DFT results

ordered In0.5Ga0.5P0.5Sb0.5 in Pmm2 | PBEsol (remark: without LO-TO splitting) | ω_max(Γ) 307 cm-1